YTiPt<sub>6</sub> (space group P4/mmm), neutral vacancy on the platinum sublattice (next to 8 Pt, 2 Ti and 2 Y), 32-atom cell; MS-B86bl; N(E) within ~0.4 eV of E<sub>F</sub>: 0.460 states/eV per atom
Sr2PtNi3Ge4 (space group C222), Zn substituting for Ni (4-fold site), 1 in 9; r2SCAN meta-GGA; N(E) within ~0.4 eV of E<sub>F</sub>: 0.505 states/eV per atom
TaV<sub>3</sub>Pd<sub>4</sub> (space group I4mm); DFT (PBEsol); N(E) within ~0.4 eV of E<sub>F</sub>: 0.938 states/eV per atom; TaPd–VPd mixing energy (P4/nmm endmembers as reference): 20.55 meV atom⁻¹
Sc<sub>2</sub>RuBi (space group P4/mmm), hafnium-for-scandium substitution, 1 in 16; TM; N(E) within ~0.4 eV of E<sub>F</sub>: 0.438 states/eV per atom
Zr<sub>3</sub>RhCu<sub>2</sub>Al<sub>3</sub> (space group P-62m); WC (remark: doubtful: the average over energy may be far from the value at the Fermi level itself, and can even change the other way); N(E) within ~0.4 eV of E<sub>F</sub>: 0.768 states/eV per atom
Au3In2Bi (space group Cmcm); r2SCAN meta-GGA; N(E) within ~0.4 eV of E<sub>F</sub>: 0.361 states/eV per atom
Ge<sub>6</sub>Si<sub>5</sub>C<sub>3</sub> (space group Cm), neutral vacancy on the germanium sublattice (site 6 of 6), 28-atom cell; DFT (PBEsol); N(E) within ~0.4 eV of E<sub>F</sub>: 0.134 states/eV per atom
TiVRu (space group I4mm), Hf substituting for Ti, 1 in 9; r2SCAN meta-GGA; N(E) within ~0.4 eV of E<sub>F</sub>: 0.499 states/eV per atom
Zr<sub>4</sub>AlN<sub>2</sub> (space group Cmcm), phosphorus-for-nitrogen substitution, 25% P; r2SCAN meta-GGA; N(E) within ~0.4 eV of E<sub>F</sub>: 0.398 states/eV per atom
Ta<sub>3</sub>WRu<sub>2</sub> (space group P4/mmm), neutral vacancy on the tantalum sublattice (8-fold site), 24-atom cell; HSE06 hybrid DFT; N(E) within ~0.4 eV of E<sub>F</sub>: 0.294 states/eV per atom
Ba<sub>2</sub>Zn<sub>2</sub>Al (space group C2/m); HSE06 hybrid DFT (remark: doubtful: it relaxed to a cell whose proportions differ from the given one's by over 8%); N(E) within ~0.4 eV of E<sub>F</sub>: 0.685 states/eV per atom
W<sub>2</sub>Mo<sub>3</sub>AlN<sub>6</sub> (space group P3m1), neutral antisite tungsten on the aluminum sublattice, 48-atom cell; MS-B86bl; N(E) within ~0.4 eV of E<sub>F</sub>: 0.533 states/eV per atom